DFT results

LiNbO3-type O3PbZn (10-14) by r²SCAN+rVV10 (remark: may be polar) → surface energy σ 1.42 J m-2
ordered InSb0.75P0.25 in Pmm2 by HSE06 with spin-orbit coupling where it matters, averaged at 300 K, over all directions → average hole effective mass (HSE06) 0.19 m_e
Te4TlY in P4/nbm by a search for surface states (r²SCAN+rVV10) (remark: a narrow gap among heavy atoms, without spin-orbit coupling) → computed extent of unoccupied surface states into the band gap 0.00 eV, computed extent of occupied surface states into the band gap 0.02 eV, computed total in-gap energy width of surface states 0.02 eV
La3AuO in Pm-3m, (110) surface by r²SCAN+rVV10 → surface energy σ 1.14 J m-2
monoclinic aluminum orthoniobate in C2/m by HSE06 → computed Eg^dir 5.37 eV, computed Eg (with SOC) 5.11 eV
Ca4RhZn in F-43m by r²SCAN → formation energy per atom -0.25 eV per atom
ordered Mg0.5Hg0.5SnP2 (211) in I-4 by r²SCAN+rVV10 → surface energy σ 0.80 J m-2
ordered AgCd0.5Zn1.5GaS4 in P1 by r²SCAN → r2SCAN electronic dielectric constant 5.74
Cu3Si2Sr (001) in C2/m by r²SCAN → r²SCAN ΔE_ads(H) -0.35 eV, r²SCAN ΔE_ads(O) -1.82 eV, r2SCAN-calculated ΔΔE_ads(H − O) 1.46 eV
BiRhSb (001) in P21/c by RPBE → work function 4.23 eV
CdInSbTe in Pmn21 by r²SCAN+rVV10 → computed VBM–CBM gap 0.56 eV
In2SSe2 (110) in I41md by RPBE (remark: relaxed again to a volume 13% larger than its try's) → RPBE adsorption energy of C 4.18 eV